Calculated properties

| crystal | symmetry | case | theory | remark | result |
|---|---|---|---|---|---|
| SrPb3S4 | Cmmm | Sb substituting for S (next to 5 Pb and 1 Sr), 1 in 16 | r2SCAN+rVV10 | doubtful | net spin moment of the cell 0.407 μB; largest spin moment on one atom 0.142 μB |
| Nb4Pt5Sn5 | I-4 | neutral Nb-on-Sn antisite (4-fold site), 28-atom cell | r²SCAN | - | net spin moment of the cell 1 μB; largest spin moment on one atom 0.387 μB |
| SnS2 | R-3m | Y substituting for Sn (site 1 of 2), 1 in 12 | r2SCAN+rVV10 | doubtful: the moment doesn't fit the electron count, so bands are partly filled on this k-mesh | net spin moment of the cell 0.527 μB; largest spin moment on one atom 0.052 μB |
| K4H2ClBr | #10 | neutral v_{H} (site 2 of 2), 32-atom simulation cell | r²SCAN | - | net spin moment of the cell 1 μB; largest spin moment on one atom 0.024 μB |
| ordered Sn1.5Ge0.5SiN4 | #160 | neutral Si_{N} (next to 1 Ge), 28-atom simulation cell | optPBE-vdW | doubtful | net spin moment of the cell 0.248 μB; largest spin moment on one atom 0.053 μB |
| LaMnSiN | #129 | Zn_{Mn}, on 1 of 8 sublattice sites | HSEsol | - | net spin moment of the cell 18.86 μB; largest spin moment on one atom 3.485 μB |
| orthorhombic FeSi2 | - | Cl_{Si} (site 1 of 2), on 1 of 16 sublattice sites | r²SCAN | - | net spin moment of the cell 1 μB; largest spin moment on one atom 0.684 μB |
| SrMn2Sb2 | #164 | Sn_{Sb}, on 1 of 12 sublattice sites | r2SCAN+rVV10 | doubtful | net spin moment of the cell 0.333 μB; largest spin moment on one atom 4.355 μB |
| NpB6 | #123 | neutral v_{B} (site 1 of 2), 28-atom simulation cell | r²SCAN | doubtful | net spin moment of the cell 0.000 μB; largest spin moment on one atom 3.784 μB |
| PbCO2Cl | #12 | B_{C}, on 1 of 8 sublattice sites | PBEsol | - | net spin moment of the cell 1 μB; largest spin moment on one atom 0.104 μB |
| Ca3MgO4 | P4/mmm | neutral Ca vacancy (site 2 of 2), 32-atom cell | r²SCAN | - | net spin moment of the cell 1.999 μB; largest spin moment on one atom 0.576 μB |
| ordered Mg0.4Cd0.2Zn0.4S | #119 | Sb_{S} (next to 2 Cd and 2 Mg), on 1 of 25 sublattice sites | AK13 | - | net spin moment of the cell 0.998 μB; largest spin moment on one atom 0.292 μB |
| cubic GaAs | - | Sb_{Ga}, 12.5% Sb substitution | PBE0 | doubtful | net spin moment of the cell 0.248 μB; largest spin moment on one atom 0.015 μB |
| Li3BiO4 | P2/c | neutral Li vacancy (site 2 of 3), 32-atom cell | r²SCAN | - | net spin moment of the cell 1 μB; largest spin moment on one atom 0.189 μB |
| Cu2Te2O5Cl2 | P-4 | S substituting for Cl, 25% S | LDA+U | not the ground state | net spin moment of the cell 3 μB; largest spin moment on one atom 0.629 μB |
| FrSbO3 | #2 | neutral v_{Fr}, 30-atom simulation cell | PBEsol | doubtful: the cell isn't fully relaxed | net spin moment of the cell 1 μB; largest spin moment on one atom 0.127 μB |
| W2MoVTe8 | #156 | neutral vanadium-on-W antisite defect (site 1 of 2), 36-atom simulation cell | r²SCAN | doubtful: the moment doesn't fit the electron count, so bands are partly filled on this k-mesh | net spin moment of the cell 3.644 μB; largest spin moment on one atom 1.235 μB |
| CrAlF6 | R-3 | neutral Cu interstitial, 32-atom cell | N12 | - | net spin moment of the cell 13 μB; largest spin moment on one atom 3.014 μB |
| BiGaO3 | Pcca | Zn substituting for Bi, 1 in 8 | PBEsol | doubtful: the moment doesn't fit the electron count, so bands are partly filled on this k-mesh | net spin moment of the cell 0.551 μB; largest spin moment on one atom 0.032 μB |
| K2LiBO3 | #5 | neutral H_{i}, 28-atom simulation cell | optB86b-vdW | - | net spin moment of the cell 1 μB; largest spin moment on one atom 0.126 μB |
| Ni2Mo3O8 | #186 | neutral v_{O} (next to 3 Mo), 26-atom simulation cell | r2SCAN+rVV10 | - | net spin moment of the cell 8 μB; largest spin moment on one atom 1.663 μB |
| α-KLuW2O8 | - | neutral v_{O} (site 2 of 4), 24-atom simulation cell | r2SCAN+D3(BJ)-ATM | - | net spin moment of the cell 2 μB; largest spin moment on one atom 0.642 μB |
| cubic Mg2Ge | - | S_{Ge}, 12.5% S substitution | r²SCAN | doubtful: the moment doesn't fit the electron count, so bands are partly filled on this k-mesh | net spin moment of the cell 0.738 μB; largest spin moment on one atom 0.021 μB |
| Sc3CoAu2 | P4/mmm | Nb substituting for Sc (13-fold site), 1 in 12 | AM05 | doubtful | net spin moment of the cell 0.005 μB |